Si vacancy with 2 N in place of 2 C beside it near the interface of nitrided SiO2 on the polar faces of 4H-SiC, 3.2 Å into 4H-SiC from interface 1, Si face (0001) of 4H-SiC against nitrided SiO2
functional: DFT-HSE06
remark: one site in one model; the defect moves or rebonds away from this site; its rebonding leaves an atom further out short of a bond; not checked against measurements
passivation reaction energy (negative if exothermic) exchanging atoms with N2 molecules and graphite (Fermi level at mid-gap of 4H-SiC): -5.23 eV